At the r2SCAN on HSE06 geometries level, a Zn–Zn defect pair (Zn(Al)–Zn(Al)) in 2H-AlN (charge 0, spin 1, about Cs symmetry, nucleus: Al with 4 N at 1.87 to 1.90 Å, 4.38 Å from the atom with the most spin, mean of 2 alike) (remark: sensitive to the k-mesh; the isotropic part lacks core polarization) shows an isotropic ²⁷Al hyperfine coupling a of -11.4 MHz and an axial ²⁷Al hyperfine coupling b (A∥ = a + 2b) of 0.42 MHz.
At the DD-PBE0 on HSE06 geometries level, a Cl–Zr defect pair (Cl(O)–Zr(Al)) in α-Al2O3 (charge +1, spin 1/2, about C1 symmetry, nucleus: Al with 5 O at 1.77 to 2.03 Å and 1 Cl at 2.13 Å, 4.09 Å from the atom with the most spin) (remark: the isotropic part lacks core polarization) shows an isotropic ²⁷Al hyperfine coupling a of 27.1 MHz and an axial ²⁷Al hyperfine coupling b (A∥ = a + 2b) of 1.67 MHz.